Simulation summary

amorphous indium zinc oxide with an atomic In:Zn ratio of 1:1, In atom (bonded to 6 O; 3.43 Å from the defect) at interstitial H (charge -1; as H on metal; nearest metals Zn at 1.7 Å, In at 1.8 Å, Zn at 2.5 Å, In at 2.8 Å and Zn at 3.3 Å) by r2SCAN (remark: such values missed their lab check, which had only other elements; a learned potential made the glass; usually not the lowest form at this charge) → ¹¹⁵In NMR quadrupolar coupling parameter C_Q -108 MHz, η (EFG) 0.69
clean Cu(111) surface, C atom (in C5H5; bonded to H and 2 C, and to Cu of the surface; one of 4 alike) of the adsorbed product of the step RuCp2 → Ru(C5H5)* + C5H5*, surface coverage 1.14 nm⁻² by PBEsol ΔSCF on r2SCAN+rVV10 geometries (remark: its lab check passed, but had no case like this; the product may have lower forms) → Fermi-referenced C 1s XPS binding energy calibrated to a single measured peak 284.19 eV
3C-SiC (space group F-43m), interstitial N, 3C polytype, charge 0, spin 1/2, about C2v symmetry, nucleus: C with 4 Si at 1.90 to 1.92 Å, 3.08 Å from the atom with the most spin, mean of 2 alike by r2SCAN on HSE06 geometries (remark: in a test radical the isotropic part was over 25% off the all-electron value) → carbon-13 contact hyperfine coupling 6.29 MHz, ¹³C anisotropic hyperfine parameter b (A∥ = a + 2b) 1.13 MHz
Ru(acac)3 adsorbed on hydroxylated monoclinic ZrO2(-111), with 4.5 bridging OH per nm², molecular adsorption, coverage 0.56 nm⁻² by r2SCAN+rVV10 (remark: partly dissociated, with a bond stretched by over 18%; a bond of the surface opens) → deformation energy of the surface 0.63 eV, adsorbate deformation energy 2.39 eV, adsorbate-surface interaction energy relative to the deformed fragments -4.90 eV, nonlocal vdW term of the adsorption energy -1.05 eV